First-principles data

Formula & Space group & Functional & Density of states N(E) averaged over approximately E$_F$ ± 0.4 eV [states/eV per atom] \\
\hline
Au$_2$In$_3$Sn & P$\bar{4}$m2 & r2SCAN meta-GGA & 0.329 \\